Computed values

Q: What does LDA give for neutral O at an interstitial site (O_i) in Zr3CN in R3c, #161 (periodic cell with 30 atoms)?
A: The density of states within about 0.4 eV of the Fermi level is 0.510 states/eV per atom.

Task: estimate the PBEsol result for In substituting for Zn (7-fold site) in SrHfZn4Sb4 in P2/m (25% In).
Answer: density of states within about 0.4 eV of the Fermi level 0.389 states/eV per atom

Task: estimate the PBE result for a neutral Se vacancy (next to 3 Ta) in VTaSe4 in P-6m2 (24-atom cell).
Answer: density of states within about 0.4 eV of the Fermi level 0.387 states/eV per atom, spin polarisation near the Fermi level -20.13 %, net spin moment of the cell 3.667 μB and largest spin moment on one atom 0.976 μB

Q: What does LAK give for a neutral vacancy on the Si sublattice (VSi) (next to 1 Si and 3 Sn) in ordered Sn0.25Si0.75 in P-6m2, #187 (periodic cell with 32 atoms)?
A: The density of states within about 0.4 eV of the Fermi level is 0.160 states/eV per atom.

Q: What does PBEsol give for substitutional As on the C site (AsC) (next to 3 Si and 1 Ta) in TaSiC2 in P63mc, #186 (1/16 substitution)?
A: The density of states within about 0.4 eV of the Fermi level is 0.344 states/eV per atom.

Q: What does PBEsol give for MoAlB in C2/c?
A: The density of states within about 0.4 eV of the Fermi level is 0.234 states/eV per atom.

Q: What does r2SCAN give for B substituting for C (site 2 of 2) in Nb6AlSiC4 in P-6m2 (1 in 16)?
A: The density of states within about 0.4 eV of the Fermi level is 0.354 states/eV per atom.

Task: estimate the LDA result for NbMoSe4 in P-6m2, #187.
Answer: density of states within about 0.4 eV of the Fermi level 0.404 states/eV per atom

Task: estimate the PBE result for HfNbCN in R3m, #160.
Answer: density of states within about 0.4 eV of the Fermi level 0.324 states/eV per atom

Task: estimate the LDA result for substitutional Sb on the Si site (SbSi) (3-fold site) in Si2CGe in R3m, #160 (Sb doping level: 7.14%).
Answer: density of states within about 0.4 eV of the Fermi level 0.139 states/eV per atom

Task: estimate the PBEsol result for substitutional Ga on the Pt site (GaPt) in PtTe in R-3m, #166 (1/14 substitution).
Answer: density of states within about 0.4 eV of the Fermi level 0.462 states/eV per atom

Q: What does r2SCAN give for NaAg2 in P6/mmm, #191?
A: The density of states within about 0.4 eV of the Fermi level is 0.261 states/eV per atom.

Q: What does PBE give for WTaS3Se in P3m1, #156?
A: The density of states within about 0.4 eV of the Fermi level is 0.358 states/eV per atom.

Task: estimate the PBE result for ordered Ge0.75Sn0.25 in C2/m, #12.
Answer: density of states within about 0.4 eV of the Fermi level 0.114 states/eV per atom

Q: What does r2SCAN give for neutral He at an interstitial site (He_i) in TiOsP in P31m, #157 (periodic cell with 27 atoms)?
A: The density of states within about 0.4 eV of the Fermi level is 0.449 states/eV per atom.

Task: estimate the PW91 result for LiCoAs in P4/nmm, #129 (remark: doubtful).
Answer: density of states within about 0.4 eV of the Fermi level 0.629 states/eV per atom

Task: estimate the PBE result for a neutral Ir-on-Cu antisite in IrCuAl4 in I422 (24-atom cell).
Answer: density of states within about 0.4 eV of the Fermi level 0.398 states/eV per atom

Task: estimate the r2SCAN result for substitutional Y on the Sc site (YSc) in ScTe in P63/mmc, #194 (Y doping level: 6.25%).
Answer: density of states within about 0.4 eV of the Fermi level 0.617 states/eV per atom

Task: estimate the r2SCAN result for TiTa2Al9 in C2/m, #12.
Answer: density of states within about 0.4 eV of the Fermi level 0.249 states/eV per atom

Q: What does PBEsol give for ZrMoS4 in Pmmn, #59?
A: The density of states within about 0.4 eV of the Fermi level is 0.571 states/eV per atom.

Task: estimate the PBE result for NbWC2 in P-6m2.
Answer: density of states within about 0.4 eV of the Fermi level 0.344 states/eV per atom

Q: What does LAK give for LaRh3B2 in P6/mmm, #191?
A: The density of states within about 0.4 eV of the Fermi level is 0.422 states/eV per atom.

Task: estimate the PBE result for neutral H at an interstitial site (H_i) in Hf8C5 in R-3m, #166 (periodic cell with 26 atoms) (remark: doubtful: the average over energy may be far from the value at the Fermi level itself, and can even change the other way).
Answer: density of states within about 0.4 eV of the Fermi level 0.375 states/eV per atom

Q: What does PBE give for substitutional Ge on the Si site (GeSi) (next to 4 Pd, 4 Si and 3 Ti) in TiPdSi2 in Pmn21, #31 (1/16 substitution)?
A: The density of states within about 0.4 eV of the Fermi level is 0.453 states/eV per atom.